formula	system	method	remark	result
organosilicate glass (SiCOH) with one methyl group to each Si (modelled as Si22C22O33H66)	one Xe atom	transition-state theory on r2SCAN on r2SCAN+rVV10 geometries	not checked against measurements; the glass is a bond-switching model; uncertain by an order of magnitude or more; a real film may be far more permeable; in some cells what the saddle joins is unconfirmed, or the barrier is only a lower bound for its path, or one of the path's saddles is unconfirmed, so the barrier may be too low, or a lower path may be missing, or the top is approximate, as no saddle converged	lg P at 25 °C (permeability P in mol/(m·s·Pa), dilute permeant, median over 5 cells) -27.5; lg P at 200 °C (permeability P in mol/(m·s·Pa), dilute permeant, median over 5 cells) -22.5; lg P at 400 °C (permeability P in mol/(m·s·Pa), dilute permeant, median over 5 cells) -19.9
aqueous Ti(OH)3-OTi(OH)3 + HF2⁻ reaction (Ti–O cleavage, TiO2 cluster model)	plus 3 explicit H2O, etchant conc. 1 M, route beginning with attachment of the incoming group to the metal	ωB97M-V/SMD//B3LYP-D4	this method missed its lab check; includes the metal's uptake of water; the metal may hold too few waters; forms with a further bridge, which can be much lower, were left out	Gibbs free energy of the reactant complex relative to the separated reactants at 25 °C 0.3 kJ/mol; G_rel of the Ti–F bond-forming, H-transfer transition state TS1 (25 °C, zero at separated reactants) 14.5 kJ/mol; relative Gibbs energy of intermediate 1 (bond intact, new group other than H2O on the metal center, 25 °C, separated reactants = 0) -32.7 kJ/mol; ΔG of TS2 vs. separated reactants (Ti–F formation, 25 °C) -3.1 kJ/mol; ΔG of the second intermediate vs. separated reactants (bond intact, new ligand other than H2O on the metal, 25 °C) -52.4 kJ/mol; Gibbs energy ΔG of transition state 3 (hydrogen transfer step) with respect to infinitely separated reactants at 25 °C -2.3 kJ/mol
silanol-terminated SiO2 (α-cristobalite, (101) face) with 4.9 single ≡Si–OH sites per nm²	Hf atom (in H2HfI2N; bonded to N and 2 I, and to 2 O of the surface) of the adsorbed product of the step O-HfI3* + NH3 → O-HfI2(NH2)* + HI (earlier: HfI4 binds at O-H and loses I as HI), areal coverage of 0.61 per square nanometer	HSE06 ΔSCF on r2SCAN+rVV10 geometries	not checked against measurements; the product may have lower forms; less sure for a transition metal in a compound	XPS chemical shift of Hf 4f7/2 vs. Hf bonded to 4 I in HfI4(g) -0.59 eV
the Lu vacancy on Al/Lu-terminated L12 Al3Lu(111)	ideal cut	DFT (r2SCAN)	not checked against measurements; its lowest form is Al vacancy plus Al on Lu's site; this ideal face wouldn't be stable in equilibrium	E_form^eff (T = 300 °C, vs. bulk crystal at exact stoichiometry) 1.26 eV